crystal, space group, method, ΔEf [eV atom⁻¹], experimental value
KBr, P63/mmc, PBE, -1.74, "KBr (B1, Fm-3m): formation enthalpy -393.8 kJ/mol, or -2.0407 eV/atom (298.15 K)"